First-principles data

the gas-phase dissociative ionization e⁻ + RhOBr → RhBr + O⁺ + 2 e⁻ by ωB97M-V//ωB97X-D3(BJ) (remark: not checked against measurements) -> thermochemical threshold at 0 K 17.27 eV
the gas-phase dissociative electron attachment e⁻ + Mg(SiH3)Cl → Mg(SiH3) + Cl⁻ by PBE0-D3(BJ)//ωB97X-D3(BJ) (remark: not checked against measurements) -> thermochemical threshold at 0 K 1.19 eV
the gas-phase dissociative ionization e⁻ + BCl(NEt2) → BCl + NEt2⁺ (rearranged) + 2 e⁻ by B2GP-PLYP-D3(BJ)//ωB97X-D3(BJ) (remark: not checked against measurements) -> thermochemical threshold at 0 K 8.83 eV
the gas-phase dissociative electron attachment e⁻ + Co(EtCp) → Co + EtCp⁻ by r²SCAN-D4//ωB97X-D3(BJ) (remark: not checked against measurements) -> thermochemical threshold at 0 K 1.17 eV
gas-phase dissociative ionization e⁻ + AlCl(OiPr) → Al(OiPr) + Cl⁺ + 2 e⁻ by PBE0-D3(BJ)//ωB97X-D3(BJ) (remark: not checked against measurements) -> thermochemical threshold at 0 K 16.05 eV
gas-phase electron-impact dissociative ionization LaBr2(NH2) + e⁻ → NH2⁺ + LaBr2 + 2e⁻ by B2GP-PLYP-D3(BJ)//ωB97X-D3(BJ) (remark: not checked against measurements) -> thermochemical threshold at 0 K 15.20 eV
Br-atom loss on electron ionization of gaseous CClBr2 (products: CClBr⁺ + Br + 2 e⁻) by r²SCAN-D4//ωB97X-D3(BJ) (remark: not checked against measurements) -> thermochemical threshold at 0 K 11.19 eV
the gas-phase dissociative electron attachment e⁻ + Rh(MeCp)(CO)2 → Rh(CO)2 + MeCp⁻ by ωB97M-V//ωB97X-D3(BJ) (remark: not checked against measurements) -> thermochemical threshold at 0 K 2.09 eV